{"compound": "Ni₃Fe", "system": "thin (111)-oriented layer, roughly 8 Å in thickness, outermost Ni sites occupied by Co", "method": "GGA-PBEsol", "E_vac − E_F [eV]": 5.18}
{"compound": "TiMoAl₄", "space_group": "P2/m", "system": "(100) face, 6.1 Å thick film", "method": "GGA-PBE", "density of states within about 0.2 eV of the Fermi energy [states/eV per atom]": 0.641}
{"compound": "zinc-blende copper monobromide", "system": "(110) face, 8.1 Å thick film", "method": "GGA-PBE", "E_surf [J/m^2]": 0.02}
{"compound": "MgCdS2", "space_group": "Cm", "method": "GGA-PBEsol", "static dielectric constant ε_0": 8.0}
{"compound": "tantalum disulphide", "system": "2D sheet, biaxially strained in-plane by +4%", "method": "r²SCAN", "E_vac − E_F [eV]": 6.11}
{"compound": "WC-type molybdenum mononitride", "space_group": "P6̄m2", "system": "(112̄0) face, 7.2 Å thick film", "method": "GGA-PBEsol", "remark": "doubtful: it includes the strain energy of another functional's geometry", "E_surf [J/m^2]": 2.42}
{"compound": "ordered Ga₀.₅Al₀.₅N", "space_group": "P3m1", "system": "(112̄0) face, 4.7 Å thick film", "method": "GGA-PBEsol", "E_surf [J/m^2]": 2.24}
{"compound": "AuCuSnBi", "space_group": "P3m1", "method": "GGA-PBEsol", "remark": "doubtful", "average band velocity magnitude at E_F [10⁵ m/s]": 7.748}
{"compound": "zinc-blende cadmium(II) telluride", "system": "mercury substituting for cadmium, 1 in every 16 substituted", "method": "GGA-PBEsol", "substitutional energy [eV]": 0.49}
{"compound": "Ti3CN2", "space_group": "P-3m1", "method": "GGA-PBE", "bulk modulus K [GPa]": 268}
{"compound": "ordered Sn₀.₂₅Si₀.₇₅", "space_group": "Fmm2", "system": "(010) face, 4.8 Å film with H-terminated surfaces", "method": "GGA-PBEsol", "conduction band minimum below the vacuum level [eV]": 3.98}
{"compound": "Al₆As₅Sb", "space_group": "P3m1", "method": "MACE-MPA-0 (machine-learned potential)", "Hill-averaged shear modulus G_H [GPa]": 32.14, "Young's modulus (Voigt–Reuss–Hill average) [GPa]": 84.57, "C11 [GPa]": 126.4, "C12 [GPa]": 53.96, "C13 [GPa]": 47.81, "C33 [GPa]": 135.5}
{"compound": "AuGaTe₂", "space_group": "P3m1", "system": "(112̄0) face, 4.4 Å thick film", "method": "GGA-PBEsol", "conduction band minimum below the vacuum level [eV]": 3.74}
{"compound": "ZrHfO4", "space_group": "Pmmn", "system": "(010) surface, 7.1 Å film", "method": "LDA", "VBM depth below vacuum [eV]": 6.07}
{"compound": "InAlN2", "space_group": "I-42d", "system": "neutral N vacancy, 32-atom cell", "method": "r²SCAN", "remark": "doubtful", "M_tot per cell [μB]": 0.375, "highest spin moment of any atom [μB]": 0.023}
{"compound": "HfSnSiGeO₈", "space_group": "Cmm2", "method": "GGA-PBE", "atomic volume [Å^3/atom]": 10.8}
{"compound": "ZrPtSi₂", "space_group": "Pmc2₁", "system": "(010) face, 6.9 Å thick film", "method": "revPBE", "E_vac − E_F [eV]": 2.27}
{"compound": "ordered GaTe₀.₅Se₀.₂₅S₀.₂₅", "space_group": "P3m1", "system": "phosphorus substituting for sulfur, 1 in every 4 substituted", "method": "SevenNet-l3i5+D3(BJ) (machine-learned potential)", "substitutional energy [eV]": 1.21}
{"compound": "Ga₃Al₃As₅P", "space_group": "Cm", "method": "SevenNet-l3i5 (machine-learned potential)", "formation energy from the elements [eV per atom]": -0.44}
{"compound": "ScInO3", "space_group": "R3c", "method": "GGA-PBEsol", "Hill-averaged shear modulus G_H [GPa]": 70.43, "Young's modulus (Voigt–Reuss–Hill average) [GPa]": 186.3, "C11 [GPa]": 294.1, "C12 [GPa]": 153.9, "C13 [GPa]": 119.0, "C33 [GPa]": 228.9}
{"compound": "ordered Hf₀.₅Zr₀.₅C", "space_group": "R3̄m", "system": "nitrogen substituting for carbon, 1 in every 14 substituted", "method": "GGA-PBEsol", "a [Å]": 3.275, "c-axis lattice parameter [Å]": 16.04, "mean dopant–neighbour distance over the 6 closest atoms [Å]": 2.317, "ΔV_atom/V_atom [%]": -0.434}
{"compound": "MgZn₂Se₃", "space_group": "P3m1", "system": "(112̄0) face, 4.1 Å thick film", "method": "GGA-PBEsol", "computed E_g (direct) [eV]": 2.479}
{"compound": "Ba₂SrTi₃O₉", "space_group": "Pm", "system": "neutral titanium monovacancy (site 1 of 2), cell size N_atoms = 30", "method": "GGA-PBEsol", "remark": "doubtful: it relaxed to a cell whose proportions differ from the given one's by over 8%", "M_tot per cell [μB]": 3.999, "highest spin moment of any atom [μB]": 0.403}
{"compound": "Al₂GeSiO₇", "space_group": "Cm", "system": "(010) face, 3.9 Å thick film", "method": "r²SCAN", "remark": "doubtful: the cell's symmetry or starting geometry may have kept it from a lower structure", "conduction band minimum below the vacuum level [eV]": 4.11}
{"compound": "Fe₂CoNi", "space_group": "P4/mmm", "system": "(110) face, 4.0 Å thick film", "method": "MEAM (force field)", "E_surf [J/m^2]": 1.95}
{"compound": "Zn₃S₂Te", "space_group": "R3", "method": "SevenNet-0 (machine-learned potential)", "atomic volume [Å^3/atom]": 23.2}
{"compound": "Hf2ZrTi3C2N4", "space_group": "Amm2", "method": "GGA-PBE", "ρ_calc [g cm⁻³]": 8.385, "average nearest-neighbour interatomic distance [Å]": 2.164, "a [Å]": 4.455, "b-axis lattice constant [Å]": 4.456, "c-axis lattice parameter [Å]": 13.40, "mean interatomic distance between zirconium and its 6 nearest neighbouring atoms [Å]": 2.247}
{"compound": "GaAlS₃", "space_group": "R3c", "system": "neutral gallium monovacancy, cell size N_atoms = 40", "method": "GGA-PBEsol", "mean outward NN displacement Δr around the defect [Å]": 0.020, "largest host-atom relaxation distance [Å]": 0.192}
{"compound": "Li₂MgPb", "space_group": "Fm3̄m", "system": "neutral lithium monovacancy, pure-element reservoirs, 32-atom supercell", "method": "r²SCAN", "remark": "doubtful", "ΔE_f [eV]": 0.63}
{"compound": "ordered BiSbSe₁.₅Te₁.₅", "space_group": "C2/m", "system": "2D sheet, 1-layer slab", "method": "r2SCAN+D4", "conduction band minimum below the vacuum level [eV]": 4.45}
{"compound": "TiSi", "space_group": "Cmmm", "system": "(010) surface, 4.1 Å film", "method": "GGA-PBE", "density of states within about 0.2 eV of the Fermi energy [states/eV per atom]": 0.554}
{"compound": "GeSi5N8", "space_group": "Pm", "system": "neutral N vacancy (site 3 of 8), 28-atom cell", "method": "SCAN", "remark": "doubtful", "M_tot per cell [μB]": 0.500, "highest spin moment of any atom [μB]": 0.078}